When Al2O3 (phase not stated) is measured, the mean surface energy is 0.905 J/m² (face). The (11-20) surface plane of rhombohedral aluminum oxide (R-3) (d$_{slab}$ = 9.6 Å) was studied in GGA-PBEsol, where its surface formation energy equals 1.88 J m-2.
Within GGA-PBEsol, the (100) surface of LaBC (I4mm) (6.0 Å film) is found to have a surface formation energy of 1.30 J m-2.
The (11-20) surface plane of trigonal Cs$_2$PtC$_2$ (P-3m1) (d$_{slab}$ = 11.5 Å) was studied in MACE-MPA-0 (machine-learned potential), where its surface formation energy equals 0.27 J m-2.
Within MACE-MPA-0 (machine-learned potential), the (10-10) surface plane of rhombohedral iron palladium (R-3m) (d$_{slab}$ = 4.7 Å) is found to have a surface formation energy of 1.58 J m-2.